Simulation summary

Calculations on HfO$_{2}$ (polar orthorhombic Pca2₁) doped with Y on 12.5% of the cation sublattice and charge-balanced by vacancies on 3.12% of O sites (Hf$_{28}$Y$_{4}$O$_{62}$ SQS (one configuration), (001) film, in-plane strain +2% biaxial, single domain, long axis labelled 1, polarization axis labelled 3 with its sense taken from the fluorite parent) with DFT-PBEsol (remark: not checked against measurements) yield an elastic tensor component C$_{11}$ of 224 GPa, an elastic tensor component C$_{22}$ of 323 GPa, an elastic tensor component C$_{33}$ of 331 GPa, an elastic tensor component C$_{23}$ of 100 GPa, an elastic tensor component C$_{13}$ of 71 GPa and an elastic tensor component C$_{12}$ of 64 GPa.
With DFT (LDA), we obtain for Sc- and H-doped o-ZrO$_{2}$ (Pca2₁), Sc on 3.12% of cation sites and H on 1.56% of anion sites (zero stress, single Zr$_{31}$ScO$_{63}$H SQS, single domain, axis 1 ∥ long axis, axis 3 ∥ P (fluorite reference)) (remark: not checked against measurements) an elastic tensor component C$_{11}$ of 399 GPa, an elastic tensor component C$_{22}$ of 388 GPa, an elastic tensor component C$_{33}$ of 373 GPa, an elastic tensor component C$_{23}$ of 132 GPa, an elastic tensor component C$_{13}$ of 128 GPa and an elastic tensor component C$_{12}$ of 164 GPa.